| Crystal | Symmetry | Case | Functional | Result | measured |
|---|---|---|---|---|---|
| VSnS<sub>4</sub> | Cmmm | - | PET-OMat-S (machine-learned potential) | lowest optical phonon frequency at Γ (imaginary shown as negative) -42.84 cm⁻¹ | - |
| rhombohedral tungsten disulfide | - | - | PBE+D3(BJ) | lowest optical phonon frequency at Γ (imaginary shown as negative) 295.8 cm⁻¹; ε<sub>∞</sub> (isotropic average) 11.78 | electronic permittivity 19 (3R, in the basal plane, 298 K, derived from reflectance at 0.83 um) |
| lonsdaleite (C) | P63/mmc | - | PET-MAD-S 1.6 (machine-learned potential) | lowest optical phonon frequency at Γ (imaginary shown as negative) 520.4 cm⁻¹ | - |
| ordered InP<sub>0.75</sub>Sb<sub>0.25</sub> | Cm | - | DFT-PBEsol | lowest optical phonon frequency at Γ (imaginary shown as negative) 37.59 cm⁻¹ | - |
| Al4Se3S | P3m1 | on the lattice of Ga4Se3S | PBE+D3(BJ) | lowest optical phonon frequency at Γ (imaginary shown as negative) 25.79 cm⁻¹ | - |
| ordered In<sub>0.5</sub>Ga<sub>0.5</sub>N | P3m1 | at 8 GPa | vdW-DF-C09 | lowest optical phonon frequency at Γ (imaginary shown as negative) 95.72 cm⁻¹ | - |
| ordered Ge<sub>0.25</sub>Si<sub>0.75</sub> | P2/m | -1% uniaxial strain along [100] | GFN1-xTB (tight binding) | lowest optical phonon frequency at Γ (imaginary shown as negative) 66.86 cm⁻¹ | - |
| SiSe<sub>2</sub> (silicon diselenide) | P3<sub>1</sub>21 | +1% biaxial strain in the (0001) plane | PET-OMat-S+D3(BJ) (machine-learned potential) | lowest optical phonon frequency at Γ (imaginary shown as negative) 38.32 cm⁻¹ | - |
| ordered ZnS<sub>0.8</sub>Te<sub>0.2</sub> | R3m | - | Stillinger-Weber (force field) | lowest optical phonon frequency at Γ (imaginary shown as negative) 45.47 cm⁻¹ | - |
| ordered ZnSe<sub>0.5</sub>S<sub>0.5</sub> | P-4m2 | +1% biaxial strain in the (001) plane | Stillinger-Weber (force field) | lowest optical phonon frequency at Γ (imaginary shown as negative) 138.6 cm⁻¹ | - |
| ordered Sc<sub>0.5</sub>In<sub>0.5</sub>N | R-3m | - | DFT-PBEsol | lowest optical phonon frequency at Γ (imaginary shown as negative) 133.3 cm⁻¹; ε<sub>∞</sub> (isotropic average) 9.093 | - |
| Sr<sub>2</sub>TiNbO<sub>6</sub> | P4/mmm | - | SevenNet-0 (machine-learned potential) | lowest optical phonon frequency at Γ (imaginary shown as negative) 77.73 cm⁻¹ | - |
| rhombohedral potassium niobate | R3m | - | optB88-vdW | lowest optical phonon frequency at Γ (imaginary shown as negative) 180.2 cm⁻¹ | - |
| ordered Ge<sub>0.5</sub>Si<sub>0.5</sub>O<sub>2</sub> | Cmmm | -2% uniaxial strain along [001] | PET-OMat-S (machine-learned potential) | lowest optical phonon frequency at Γ (imaginary shown as negative) 149.3 cm⁻¹ | - |
| MgSiO<sub>3</sub> (magnesium metasilicate) | C2/m | - | rigid-ion Morse (force field) | lowest optical phonon frequency at Γ (imaginary shown as negative) -166.5 cm⁻¹ | - |
| HgSiNP | P3m1 | -0.75% uniaxial strain along [11-20] | DFT-PBE | lowest optical phonon frequency at Γ (imaginary shown as negative) 62.03 cm⁻¹ | - |
| wurtzite aluminum nitride | - | +0.5% uniaxial strain along [0001] | DFT-PBEsol | lowest optical phonon frequency at Γ (imaginary shown as negative) 234.2 cm⁻¹; ε<sub>∞</sub> (isotropic average) 4.571 | unstrained AlN (P63mc): electronic permittivity 4.6 |
| MoPb2 | P6222 | - | DFT-r2SCAN | lowest optical phonon frequency at Γ (imaginary shown as negative) 46.31 cm⁻¹ | - |
| Al2O2Se | I4/mmm | - | DFT-PBEsol | lowest optical phonon frequency at Γ (imaginary shown as negative) -87.63 cm⁻¹ | - |
| RbCuTe | P4/nmm | -0.5% biaxial strain in the (001) plane | DFT-PBE | lowest optical phonon frequency at Γ (imaginary shown as negative) -29.21 cm⁻¹ | - |
| L12 Co<sub>3</sub>Pt | - | - | EAM (force field) | lowest optical phonon frequency at Γ (imaginary shown as negative) 150.4 cm⁻¹ | - |
| trirutile-type lithium hexafluorotitanate | - | - | PET-MAD-S 1.6 (machine-learned potential) | lowest optical phonon frequency at Γ (imaginary shown as negative) 69.98 cm⁻¹ | - |
| TaW<sub>2</sub> | Fmmm | -1.2% biaxial strain in the (001) plane | DFT-PBE | lowest optical phonon frequency at Γ (imaginary shown as negative) 112.7 cm⁻¹ | - |
| ordered AlAs<sub>0.25</sub>Sb<sub>0.75</sub> | P-43m | - | DFT-PBE | lowest optical phonon frequency at Γ (imaginary shown as negative) 71.27 cm⁻¹ | - |